DFT results

## cubic RuPdZnGa(110) (F-43m), 4.2 Å film
GGA-PBEsol results
E_vac − E_F: 4.75 eV

## W5Mo4, (100) film, about 9 Å thick, with Ru for the outermost W
GGA-PBEsol results
E_vac − E_F: 4.21 eV

## Ba2SnBi2 (P4/mbm), (100) surface, 21.0 Å film
r²SCAN+SOC results
E_vac − E_F: 2.83 eV

## Mg2CuAl (P63/mmc), (0001) surface, 12.6 Å film
HSE results
remark: doubtful
E_vac − E_F: 2.81 eV

## monoclinic Pd8SnSb2(110) (C2/m), 7.8 Å film
HSE results
E_vac − E_F: 4.59 eV

## orthorhombic Sr2PdNiAs4(010) (Amm2), 11.1 Å film
HSE results
E_vac − E_F: 3.58 eV

## La3Pd2CuAl3 (P-62m), (10-10) surface, 18.8 Å film
GGA-PBEsol results
E_vac − E_F: 2.65 eV

## orthorhombic MoSi2 (moly disilicide) (Pnma), (001) face, 8.4 Å film
r²SCAN results
E_vac − E_F: 3.73 eV
expt.: MoSi2 (I4/mmm): work function = 4.73 eV